DFT results

compound & symmetry & functional & remark & result \\
\hline
Cu$_{5}$Ag$_{3}$ & #65 & PET-MAD-S 1.6 (machine-learned potential) & - & isotropic shear modulus μ (Hill approximation) 41.90 GPa; Hill Young's modulus E$_{H}$ 112.1 GPa; highest Γ-point phonon frequency of the simulation cell 209.6 cm^-1; Poisson's ratio (Hill) 0.338; longitudinal acoustic velocity (polycrystalline average) 4.202 km/s; polycrystalline transverse sound velocity 2.079 km/s \\
Mg$_{3}$SrSi$_{2}$ & #224 & PET-OMat-S (machine-learned potential) & - & isotropic shear modulus μ (Hill approximation) 18.64 GPa; Hill Young's modulus E$_{H}$ 49.14 GPa; highest Γ-point phonon frequency of the simulation cell 309.9 cm^-1; enthalpy of mixing ΔH$_{mix}$ from the Fm-3m end members Mg$_{2}$Si and Sr$_{2}$Si 147.6 meV/atom; Poisson's ratio (Hill) 0.318; longitudinal acoustic velocity (polycrystalline average) 5.487 km/s \\
BaSiP$_{2}$O$_{8}$ & #12 & DFT (PBEsol) & - & isotropic shear modulus μ (Hill approximation) 58.46 GPa; Hill Young's modulus E$_{H}$ 142.8 GPa; Poisson's ratio (Hill) 0.221; longitudinal acoustic velocity (polycrystalline average) 6.427 km/s; polycrystalline transverse sound velocity 3.845 km/s \\
InCrCu$_{2}$O$_{4}$ & #12 & DFT (PBEsol) & not the ground state & isotropic shear modulus μ (Hill approximation) 44.58 GPa; Hill Young's modulus E$_{H}$ 121.8 GPa; highest Γ-point phonon frequency of the simulation cell 714.0 cm^-1; largest local magnetic moment (spin contribution) 2.561 μB; Poisson's ratio (Hill) 0.366; longitudinal acoustic velocity (polycrystalline average) 5.871 km/s \\
Pb$_{5}$S$_{4}$Se & #139 & DFT (PBEsol) & - & isotropic shear modulus μ (Hill approximation) 32.27 GPa; Hill Young's modulus E$_{H}$ 81.78 GPa; c$_{11}$ 99.68 GPa; c$_{12}$ 60.80 GPa; c$_{13}$ 14.90 GPa \\
ZnLiAu$_{4}$Cd$_{2}$Ba$_{2}$ & #21 & DFT (PBEsol) & - & isotropic shear modulus μ (Hill approximation) 13.86 GPa; Hill Young's modulus E$_{H}$ 38.41 GPa; Poisson's ratio (Hill) 0.386; longitudinal acoustic velocity (polycrystalline average) 2.801 km/s; polycrystalline transverse sound velocity 1.206 km/s; elastic-constant Debye temperature T$_{D}$ 141.2 K \\
Na2HOBr & P21/m & DFT (PBEsol) & - & isotropic shear modulus μ (Hill approximation) 11.80 GPa; Hill Young's modulus E$_{H}$ 30.79 GPa; Poisson's ratio (Hill) 0.305; longitudinal acoustic velocity (polycrystalline average) 3.822 km/s; polycrystalline transverse sound velocity 2.026 km/s; elastic-constant Debye temperature T$_{D}$ 264.7 K \\
Sr3NiO4 & R-3c & DFT (PBEsol) & - & isotropic shear modulus μ (Hill approximation) 50.61 GPa; Hill Young's modulus E$_{H}$ 128.6 GPa; c$_{11}$ 184.4 GPa; c$_{12}$ 72.06 GPa; c$_{13}$ 50.92 GPa; c$_{33}$ 136.7 GPa \\